Calculated properties

rhombohedral Ti$_7$Co$_6$(10-11) slab (space group No. 166), 12.5 Å slab
functional: DFT (r2SCAN)
work function: 3.78 eV

Ta4In (space group C2/m), (100) surface, 6.8 Å film
functional: DFT (r2SCAN)
remark: doubtful: the cells may differ in a second way, such as a distortion that only some of them made, so their differences needn't come from the stated change
work function: 3.74 eV